{"formula": "trigonal SrSnSO₆", "sg": "P312", "xc": "vdW-DF2", "elastic constant C13 [GPa]": 45.87, "elastic constant C33 [GPa]": 114.5, "elastic constant C44 [GPa]": 40.84, "polycrystalline Poisson's ratio ν (Hill average)": 0.290, "longitudinal sound velocity vl (polycrystalline) [km/s]": 5.956, "transverse wave speed cT in a polycrystalline solid [km/s]": 3.240}
{"formula": "LaYInAl", "sg": "F-43m", "case": "on the lattice of LaYInZn", "xc": "LDA", "density of electronic states g(E) within roughly 0.2 eV on either side of the Fermi level [states/eV per atom]": 0.448, "average band velocity magnitude at EF [10⁵ m/s]": 4.454}
{"formula": "orthorhombic Sn₂F₃Br", "sg": "Cmcm", "case": "on the lattice of Sn2F3I", "xc": "DD-PBE0", "calculated minimum direct energy gap [eV]": 4.657}
{"formula": "tetragonal Ta₃Pd₂", "sg": "I4/mmm", "xc": "r²SCAN-L", "E_form [eV/atom]": -0.27}